Computed values

Calculations on the reaction O-H* + TaCl5 → O-TaCl4* + HCl on methylated amorphous SiO2 (a model of SiOCH), with 2.8 Si-CH3 and 1.4 OH per nm² (1.45 nm² cell, gas at 10 Pa) with transition-state theory on r2SCAN+rVV10 (remark: this method missed its lab check on sticking probabilities; one patch of a glass that a learned potential made; the slab may have a lower form) yield an Arrhenius Ea of the reaction from the adsorbed state at 250 °C of 0.50 eV, a log10 of the prefactor of the reaction from the adsorbed state in s⁻¹ at 250 °C of 12.7, a log10 of the first-order rate constant for reaction of the adsorbed species, in s⁻¹, at 250 °C of 7.9, a log10 of the back-reaction rate constant in s⁻¹ at 250 °C of 9.7 and a base-10 logarithm of the reactive sticking coefficient, 250 °C of -1.3.